Computed values

spinel CuRh2S4 (Fd-3m) was studied in r2SCAN meta-GGA, where its ε1 at 633 nm equals 13 and its imaginary part of the dielectric constant at a wavelength of 633 nm equals 12.
FeRh2Pt (Pmm2) was studied in r2SCAN meta-GGA, where its interband part of Im ε(ω) at a photon energy of 3 eV equals 15 and its interband part of Im ε(ω) at a photon energy of 5 eV equals 5.3.
Within r²SCAN shifted to the HSE06 gap, NaAgRuF6 (P-31c) is found to have a computed energy difference ΔE (absorption onset minus band gap) of 0.11 eV, an E_onset (direct absorption, α = 10/μm) of 2.32 eV, a direct-transition absorption coefficient α(589 nm) of 0.00 per μm and a maximum theoretical PV efficiency for a 0.5-micrometer-thick absorber (direct absorption only) of 11.4 %.
Within r2SCAN meta-GGA, Zr2Ta3Ir (P63/mmc) is found to have a K0 of 187 GPa.
Within r²SCAN+U, TaMo2O8 (No. 8) is found to have an electron DOS mass mde of 1.7 m_0, an electron effective density of states (Nc) at 300 K of 5.5e+19 cm⁻³, a spacing of the two lowest conduction bands in the spin channel of the CBM of 0.03 eV, a hole effective mass of 3.2 m_0, a hole density-of-states effective mass of 3.0 m_0 and an effective density of states in the valence band at 300 K of 1.3e+20 cm⁻³.
Y3Mg3Pd2Ag (No. 189) was studied in r2SCAN meta-GGA, where its Drude plasma frequency equals 3.66 eV, its root-mean-square Fermi velocity equals 3.81 ×10⁵ m/s, its interconnect figure of merit ρλ equals 15.6 ×10⁻¹⁶ Ω m², its plasma frequency along the direction where it is lowest equals 2.86 eV, its largest principal plasma frequency equals 4.87 eV and its ρλ product along the best axis equals 8.79 ×10⁻¹⁶ Ω m².
Ni2RuPdAl4 (No. 166) was studied in r2SCAN meta-GGA, where its nickel electric field gradient (Vzz) equals 0.23 ×10²¹ V/m², its asymmetry parameter of the electric field gradient at Ni equals 0.00, its magnitude of the Ni quadrupole coupling constant equals 0.904 MHz, its highest-frequency Ni NQR line equals 0.452 MHz, its ruthenium electric field gradient (Vzz) equals -3.11 ×10²¹ V/m² and its asymmetry parameter of the electric field gradient at Ru equals 0.00.
Ca2LaYS4 (No. 10) was studied in r2SCAN meta-GGA, where its resistivity–mean free path product along the worst axis equals 26.4 ×10⁻¹⁶ Ω m².